Simulation summary

compound  system  method  remark  energy of the conduction valley at K relative to the band edge (undoped host) [eV]  change on doping in the energy of the conduction valley at K relative to the band edge [eV]
2H-MoS2 (P63/mmc) with F on 2.08% of the S sites (7.7×10²⁰ cm⁻³)  bulk layered crystal, periodic array of neutral dopants, at the undoped r2SCAN+rVV10 lattice, site symmetry m, no spin-orbit coupling  LAK on r2SCAN+rVV10 geometries  not checked against measurements; another form is close in energy, and other methods may prefer it  0.040  -0.020